Computed values

a mean-field microkinetic model on r2SCAN+rVV10//rev-vdW-DF2 (worse than guessing on published processes) predicts that thermal ALD of CoSi2 on Si-terminated CoSi2(111) from Co(iPr-dad)2, then Si2Cl6, then H2 (doses: 10 Pa for 2 s then 100 Pa for 10 s then 100 Pa for 10 s, with 5 s purges, iPr-dad: 1,4-diisopropyl-1,4-diazabutadiene) (remark: this model missed its lab check; growth from the precursor alone may be false; the model has no sink for the precursor's carbon, so any that stays limits growth; some by-products' volatility is assumed; no growth of CoSi2, with solid C favoured; that may be false, as this functional puts deposition too far uphill) has a net areal density of Co atoms added per cycle at 100 °C of 0.00 atoms/nm² and a net areal density of Si atoms added per cycle at 100 °C of 0.00 atoms/nm². a mean-field microkinetic model on r2SCAN+rVV10//rev-vdW-DF2 (worse than guessing on published processes) predicts that the thermal ALD process for CoSi with Co(CO)₃(NO) as the first precursor and SiH₃N(CH₃)₂ as the second reactant on Co- and Si-co-terminated CoSi(100) (doses: 10 Pa for 2 s then 100 Pa for 10 s, with 5 s purges) (remark: this model missed its lab check; growth from the precursor alone may be false; the model has no sink for the precursor's carbon, so any that stays limits growth; saturation is unsure, as dense layers rebuild the surface; the slab's lower magnetic state isn't used; no growth of CoSi, with solid Si3N4 favoured; that may be false, as this functional puts deposition too far uphill) has a net areal density of Co atoms added per cycle at 100 °C of 0.00 atoms/nm² and a net areal density of Si atoms added per cycle at 100 °C of 0.00 atoms/nm².